Relaxed structures from a DFT study of cyclo[CCH2CH2CHCHCH2CH2CH] adsorbed on Ir(100)

They can include metastable forms and reference structures, such as a clean host or a free molecule. Learned potentials proposed many of the starting structures, and made any amorphous part.

A slab (C8H11Ir80), relaxed in rev-vdW-DF2 with the first 48 atoms held:
99
Lattice="10.9144 0 0 0 10.9144 0 0 0 25" pbc="T T F"
Ir 0 0 6
Ir 2.729 0 6
Ir 5.457 0 6
Ir 8.186 0 6
Ir 0 2.729 6
Ir 2.729 2.729 6
Ir 5.457 2.729 6
Ir 8.186 2.729 6
Ir 0 5.457 6
Ir 2.729 5.457 6
Ir 5.457 5.457 6
Ir 8.186 5.457 6
Ir 0 8.186 6
Ir 2.729 8.186 6
Ir 5.457 8.186 6
Ir 8.186 8.186 6
Ir 1.364 1.364 7.929
Ir 4.093 1.364 7.929
Ir 6.822 1.364 7.929
Ir 9.55 1.364 7.929
Ir 1.364 4.093 7.929
Ir 4.093 4.093 7.929
Ir 6.822 4.093 7.929
Ir 9.55 4.093 7.929
Ir 1.364 6.822 7.929
Ir 4.093 6.822 7.929
Ir 6.822 6.822 7.929
Ir 9.55 6.822 7.929
Ir 1.364 9.55 7.929
Ir 4.093 9.55 7.929
Ir 6.822 9.55 7.929
Ir 9.55 9.55 7.929
Ir 0 0 9.859
Ir 2.729 0 9.859
Ir 5.457 0 9.859
Ir 8.186 0 9.859
Ir 0 2.729 9.859
Ir 2.729 2.729 9.859
Ir 5.457 2.729 9.859
Ir 8.186 2.729 9.859
Ir 0 5.457 9.859
Ir 2.729 5.457 9.859
Ir 5.457 5.457 9.859
Ir 8.186 5.457 9.859
Ir 0 8.186 9.859
Ir 2.729 8.186 9.859
Ir 5.457 8.186 9.859
Ir 8.186 8.186 9.859
Ir 1.362 1.359 11.804
Ir 4.104 1.364 11.802
Ir 6.823 1.364 11.81
Ir 9.541 1.363 11.806
Ir 1.364 4.093 11.828
Ir 4.094 4.101 11.826
Ir 6.823 4.091 11.816
Ir 9.553 4.102 11.831
Ir 1.363 6.823 11.839
Ir 4.086 6.819 11.844
Ir 6.826 6.822 11.816
Ir 9.557 6.814 11.844
Ir 4.093 9.541 11.829
Ir 9.546 9.55 11.816
Ir 1.364 9.553 11.823
Ir 6.822 9.551 11.815
Ir 2.737 0.018 13.623
Ir 5.46 0.001 13.637
Ir 8.182 0.001 13.638
Ir 10.908 0.021 13.631
Ir 2.739 2.702 13.621
Ir 5.459 2.726 13.637
Ir 8.184 2.727 13.639
Ir 10.908 2.705 13.624
Ir 5.475 5.455 13.644
Ir 5.473 8.186 13.645
Ir 8.177 8.189 13.639
Ir 0.018 5.423 13.723
Ir 2.717 5.441 13.688
Ir 8.173 5.454 13.65
Ir 0.013 8.207 13.724
Ir 2.745 8.199 13.702
C 0.604 8.069 15.543
C 2.022 8.336 15.733
C 0.668 5.179 15.793
C 2.172 5.227 15.754
H 0.363 4.125 15.921
H 2.551 4.19 15.867
H 2.149 9.434 15.858
H 9.584 7.713 16.335
H 4.061 5.945 16.386
C 10.631 7.529 16.612
C 3.012 6.09 16.692
C 10.831 5.998 16.839
C 2.75 7.603 16.851
H 9.83 5.556 16.956
H 3.718 8.104 17.01
H 10.832 8.069 17.556
H 2.938 5.632 17.699
H 0.443 5.849 17.8
H 2.167 7.776 17.776

A slab (C8H11Ir80), relaxed in rev-vdW-DF2 with the first 48 atoms held:
99
Lattice="10.9144 0 0 0 10.9144 0 0 0 25" pbc="T T F"
Ir 0 0 6
Ir 2.729 0 6
Ir 5.457 0 6
Ir 8.186 0 6
Ir 0 2.729 6
Ir 2.729 2.729 6
Ir 5.457 2.729 6
Ir 8.186 2.729 6
Ir 0 5.457 6
Ir 2.729 5.457 6
Ir 5.457 5.457 6
Ir 8.186 5.457 6
Ir 0 8.186 6
Ir 2.729 8.186 6
Ir 5.457 8.186 6
Ir 8.186 8.186 6
Ir 1.364 1.364 7.929
Ir 4.093 1.364 7.929
Ir 6.822 1.364 7.929
Ir 9.55 1.364 7.929
Ir 1.364 4.093 7.929
Ir 4.093 4.093 7.929
Ir 6.822 4.093 7.929
Ir 9.55 4.093 7.929
Ir 1.364 6.822 7.929
Ir 4.093 6.822 7.929
Ir 6.822 6.822 7.929
Ir 9.55 6.822 7.929
Ir 1.364 9.55 7.929
Ir 4.093 9.55 7.929
Ir 6.822 9.55 7.929
Ir 9.55 9.55 7.929
Ir 0 0 9.859
Ir 2.729 0 9.859
Ir 5.457 0 9.859
Ir 8.186 0 9.859
Ir 0 2.729 9.859
Ir 2.729 2.729 9.859
Ir 5.457 2.729 9.859
Ir 8.186 2.729 9.859
Ir 0 5.457 9.859
Ir 2.729 5.457 9.859
Ir 5.457 5.457 9.859
Ir 8.186 5.457 9.859
Ir 0 8.186 9.859
Ir 2.729 8.186 9.859
Ir 5.457 8.186 9.859
Ir 8.186 8.186 9.859
Ir 1.37 1.365 11.815
Ir 4.109 1.364 11.824
Ir 6.825 1.365 11.837
Ir 9.557 1.364 11.823
Ir 1.367 4.089 11.819
Ir 4.093 4.098 11.809
Ir 6.815 4.078 11.828
Ir 9.553 4.097 11.811
Ir 1.367 6.821 11.805
Ir 4.095 6.822 11.803
Ir 6.829 6.822 11.802
Ir 9.551 6.82 11.803
Ir 4.089 9.546 11.811
Ir 9.549 9.545 11.814
Ir 1.362 9.557 11.824
Ir 6.814 9.563 11.834
Ir 8.215 2.745 13.644
Ir 0.001 5.471 13.634
Ir 2.731 5.47 13.631
Ir 5.457 5.48 13.629
Ir 8.195 5.462 13.635
Ir 0.003 8.159 13.634
Ir 2.73 8.175 13.634
Ir 5.454 8.164 13.63
Ir 8.19 8.163 13.636
Ir 0.019 2.745 13.701
Ir 5.5 2.785 13.678
Ir 0.024 10.9 13.741
Ir 5.489 10.859 13.681
Ir 8.195 10.906 13.664
Ir 2.737 0.012 13.767
Ir 2.752 2.727 13.752
H 9.525 10.819 14.861
C 1.311 0.654 15.223
C 1.293 2.124 15.212
H 4.984 0.263 15.549
C 3.873 0.611 15.511
C 3.87 2.141 15.508
H 4.979 2.491 15.549
H 1.268 3.933 16.369
H 1.248 9.789 16.425
C 1.619 2.897 16.472
C 1.627 10.817 16.501
H 3.54 3.929 16.643
H 3.525 9.74 16.644
C 3.176 2.892 16.655
C 3.184 10.785 16.666
H 1.112 2.461 17.349
H 1.141 0.374 17.371
H 3.492 0.293 17.638
H 3.461 2.459 17.63

A slab (C8H11Ir80), relaxed in rev-vdW-DF2 with the first 48 atoms held:
99
Lattice="10.9144 0 0 0 10.9144 0 0 0 25" pbc="T T F"
Ir 0 0 6
Ir 2.729 0 6
Ir 5.457 0 6
Ir 8.186 0 6
Ir 0 2.729 6
Ir 2.729 2.729 6
Ir 5.457 2.729 6
Ir 8.186 2.729 6
Ir 0 5.457 6
Ir 2.729 5.457 6
Ir 5.457 5.457 6
Ir 8.186 5.457 6
Ir 0 8.186 6
Ir 2.729 8.186 6
Ir 5.457 8.186 6
Ir 8.186 8.186 6
Ir 1.364 1.364 7.929
Ir 4.093 1.364 7.929
Ir 6.822 1.364 7.929
Ir 9.55 1.364 7.929
Ir 1.364 4.093 7.929
Ir 4.093 4.093 7.929
Ir 6.822 4.093 7.929
Ir 9.55 4.093 7.929
Ir 1.364 6.822 7.929
Ir 4.093 6.822 7.929
Ir 6.822 6.822 7.929
Ir 9.55 6.822 7.929
Ir 1.364 9.55 7.929
Ir 4.093 9.55 7.929
Ir 6.822 9.55 7.929
Ir 9.55 9.55 7.929
Ir 0 0 9.859
Ir 2.729 0 9.859
Ir 5.457 0 9.859
Ir 8.186 0 9.859
Ir 0 2.729 9.859
Ir 2.729 2.729 9.859
Ir 5.457 2.729 9.859
Ir 8.186 2.729 9.859
Ir 0 5.457 9.859
Ir 2.729 5.457 9.859
Ir 5.457 5.457 9.859
Ir 8.186 5.457 9.859
Ir 0 8.186 9.859
Ir 2.729 8.186 9.859
Ir 5.457 8.186 9.859
Ir 8.186 8.186 9.859
Ir 1.362 1.371 11.803
Ir 4.095 1.374 11.807
Ir 6.821 1.363 11.804
Ir 9.554 1.364 11.801
Ir 1.359 4.09 11.809
Ir 4.102 4.113 11.844
Ir 6.819 4.098 11.828
Ir 9.538 4.105 11.825
Ir 1.367 6.814 11.815
Ir 4.107 6.817 11.825
Ir 6.808 6.815 11.839
Ir 9.536 6.816 11.823
Ir 1.369 9.546 11.808
Ir 4.103 9.548 11.811
Ir 6.817 9.55 11.814
Ir 9.549 9.55 11.806
Ir 0 0.005 13.628
Ir 2.726 0.024 13.623
Ir 8.182 0.002 13.629
Ir 0.003 2.73 13.635
Ir 2.715 2.724 13.634
Ir 5.45 2.678 13.63
Ir 8.202 2.7 13.625
Ir 0.021 5.459 13.639
Ir 2.673 8.248 13.644
Ir 8.185 8.213 13.627
Ir 10.896 8.192 13.631
Ir 5.457 10.907 13.633
Ir 2.744 5.516 13.697
Ir 8.238 5.455 13.693
Ir 5.42 8.177 13.687
Ir 5.457 5.352 14.017
C 3.951 6.083 15.267
C 4.402 7.499 15.471
H 7.939 5.372 15.57
C 6.809 5.662 15.673
H 3.52 8.18 15.699
H 6.56 3.53 15.848
C 6.015 4.481 15.934
H 7.441 7.665 15.989
H 2.893 4.476 16.227
C 3.653 5.228 16.499
C 6.744 6.953 16.473
C 5.379 7.658 16.649
H 5.57 8.73 16.812
C 4.918 4.487 16.98
H 4.665 3.448 17.232
H 3.207 5.854 17.292
H 7.165 6.748 17.477
H 4.879 7.287 17.563
H 5.317 4.951 17.9

A slab (C8H11Ir80), relaxed in rev-vdW-DF2 with the first 48 atoms held:
99
Lattice="10.9144 0 0 0 10.9144 0 0 0 25" pbc="T T F"
Ir 0 0 6
Ir 2.729 0 6
Ir 5.457 0 6
Ir 8.186 0 6
Ir 0 2.729 6
Ir 2.729 2.729 6
Ir 5.457 2.729 6
Ir 8.186 2.729 6
Ir 0 5.457 6
Ir 2.729 5.457 6
Ir 5.457 5.457 6
Ir 8.186 5.457 6
Ir 0 8.186 6
Ir 2.729 8.186 6
Ir 5.457 8.186 6
Ir 8.186 8.186 6
Ir 1.364 1.364 7.929
Ir 4.093 1.364 7.929
Ir 6.822 1.364 7.929
Ir 9.55 1.364 7.929
Ir 1.364 4.093 7.929
Ir 4.093 4.093 7.929
Ir 6.822 4.093 7.929
Ir 9.55 4.093 7.929
Ir 1.364 6.822 7.929
Ir 4.093 6.822 7.929
Ir 6.822 6.822 7.929
Ir 9.55 6.822 7.929
Ir 1.364 9.55 7.929
Ir 4.093 9.55 7.929
Ir 6.822 9.55 7.929
Ir 9.55 9.55 7.929
Ir 0 0 9.859
Ir 2.729 0 9.859
Ir 5.457 0 9.859
Ir 8.186 0 9.859
Ir 0 2.729 9.859
Ir 2.729 2.729 9.859
Ir 5.457 2.729 9.859
Ir 8.186 2.729 9.859
Ir 0 5.457 9.859
Ir 2.729 5.457 9.859
Ir 5.457 5.457 9.859
Ir 8.186 5.457 9.859
Ir 0 8.186 9.859
Ir 2.729 8.186 9.859
Ir 5.457 8.186 9.859
Ir 8.186 8.186 9.859
Ir 1.365 1.361 11.803
Ir 4.098 1.358 11.796
Ir 6.822 1.369 11.799
Ir 9.561 1.382 11.817
Ir 4.097 4.092 11.805
Ir 6.824 4.095 11.809
Ir 9.545 4.104 11.837
Ir 1.367 6.815 11.828
Ir 4.081 6.806 11.816
Ir 6.821 6.82 11.798
Ir 1.342 9.529 11.831
Ir 4.085 9.547 11.798
Ir 6.815 9.557 11.796
Ir 9.545 9.554 11.804
Ir 1.348 4.112 11.871
Ir 9.574 6.809 11.856
Ir -0.001 0.003 13.635
Ir 5.455 0 13.625
Ir 8.178 0.011 13.628
Ir 2.773 2.681 13.612
Ir 5.463 2.724 13.63
Ir 8.16 2.715 13.635
Ir 5.486 5.457 13.63
Ir 2.755 8.207 13.636
Ir 5.442 8.193 13.627
Ir 8.115 8.234 13.613
Ir 2.731 10.911 13.63
Ir 10.891 2.675 13.658
Ir 2.828 5.468 13.694
Ir 8.157 5.498 13.711
Ir 0.015 8.234 13.696
Ir 0.068 5.41 14.035
H 9.676 7.918 15.129
C 9.303 5.791 15.339
H 2.587 4.843 15.521
C 10.226 6.909 15.474
H 1.053 3.158 15.582
C 1.511 5.252 15.657
C 0.565 4.145 15.768
H 8.345 4.101 16.229
H 2.243 7.164 16.235
C 9.115 4.837 16.506
C 1.511 6.432 16.613
C 0.136 7.106 16.738
C 10.422 4.093 16.863
H 0.273 8.183 16.913
H 10.188 3.037 17.06
H 8.721 5.399 17.371
H 1.877 6.096 17.602
H 10.491 6.714 17.602
H 10.864 4.498 17.79

A slab (C8H11Ir80), relaxed in rev-vdW-DF2 with the first 48 atoms held:
99
Lattice="10.9144 0 0 0 10.9144 0 0 0 25" pbc="T T F"
Ir 0 0 6
Ir 2.729 0 6
Ir 5.457 0 6
Ir 8.186 0 6
Ir 0 2.729 6
Ir 2.729 2.729 6
Ir 5.457 2.729 6
Ir 8.186 2.729 6
Ir 0 5.457 6
Ir 2.729 5.457 6
Ir 5.457 5.457 6
Ir 8.186 5.457 6
Ir 0 8.186 6
Ir 2.729 8.186 6
Ir 5.457 8.186 6
Ir 8.186 8.186 6
Ir 1.364 1.364 7.929
Ir 4.093 1.364 7.929
Ir 6.822 1.364 7.929
Ir 9.55 1.364 7.929
Ir 1.364 4.093 7.929
Ir 4.093 4.093 7.929
Ir 6.822 4.093 7.929
Ir 9.55 4.093 7.929
Ir 1.364 6.822 7.929
Ir 4.093 6.822 7.929
Ir 6.822 6.822 7.929
Ir 9.55 6.822 7.929
Ir 1.364 9.55 7.929
Ir 4.093 9.55 7.929
Ir 6.822 9.55 7.929
Ir 9.55 9.55 7.929
Ir 0 0 9.859
Ir 2.729 0 9.859
Ir 5.457 0 9.859
Ir 8.186 0 9.859
Ir 0 2.729 9.859
Ir 2.729 2.729 9.859
Ir 5.457 2.729 9.859
Ir 8.186 2.729 9.859
Ir 0 5.457 9.859
Ir 2.729 5.457 9.859
Ir 5.457 5.457 9.859
Ir 8.186 5.457 9.859
Ir 0 8.186 9.859
Ir 2.729 8.186 9.859
Ir 5.457 8.186 9.859
Ir 8.186 8.186 9.859
Ir 1.355 1.37 11.81
Ir 4.102 1.355 11.792
Ir 6.832 1.366 11.806
Ir 9.56 1.371 11.826
Ir 4.1 4.094 11.81
Ir 6.827 4.095 11.813
Ir 1.354 6.811 11.824
Ir 4.074 6.798 11.838
Ir 6.816 6.821 11.81
Ir 9.557 6.816 11.838
Ir 1.359 9.543 11.81
Ir 4.096 9.54 11.8
Ir 6.818 9.552 11.8
Ir 9.553 9.552 11.807
Ir 1.353 4.106 11.854
Ir 9.563 4.092 11.851
Ir 0.004 0.007 13.64
Ir 2.78 2.665 13.598
Ir 5.465 2.719 13.627
Ir 8.166 2.701 13.637
Ir 5.481 5.45 13.643
Ir 0.019 8.236 13.64
Ir 2.739 8.208 13.638
Ir 5.452 8.189 13.634
Ir 8.153 8.212 13.619
Ir 2.734 10.902 13.624
Ir 5.459 10.91 13.627
Ir 8.187 10.907 13.63
Ir 0.052 2.734 13.725
Ir 2.768 5.471 13.681
Ir 8.17 5.469 13.693
Ir 0.038 5.519 13.985
H 2.388 4.503 15.275
C 9.294 5.341 15.372
C 1.257 4.754 15.534
H 9.615 7.474 15.557
C 0.635 3.373 15.707
H 8.448 3.408 15.752
C 10.07 6.486 15.771
H 1.378 2.626 16.039
C 9.121 4.137 16.272
H 2.128 6.458 16.478
C 10.387 3.365 16.698
C 1.354 5.715 16.727
H 10.096 2.32 16.884
C 0.037 6.455 17.003
H 8.552 4.457 17.165
H 0.251 7.486 17.319
H 1.709 5.167 17.619
H 10.759 3.757 17.663
H 10.389 5.981 17.827
